Computed values

At the r2SCAN+U+rVV10 level, Cd₃MnCl₈ [No. 166] shows a distance between the nearest manganese and chlorine atoms of 2.56 angstrom and a distance between the nearest cadmium and chlorine atoms of 2.62 angstrom.